## bare (111) face of platinum, reaction C5H7O2* + H2 → Hacac + H* at a full inhibitor layer of acetylacetone (enol) (bound by Hacac → C5H7O2* + ½ H2; 2.4 per nm²), A = 1.67 nm² per cell
RPBE//r2SCAN+rVV10 results
remark: r2SCAN+rVV10 missed its lab check on layers' densities and losses; the saddle may be that of another motion
activation barrier from the adsorbed state: 0.57 eV
ETS − E(separated reactants): 0.58 eV
highest energy barrier from a minimum lying on the path itself: 0.88 eV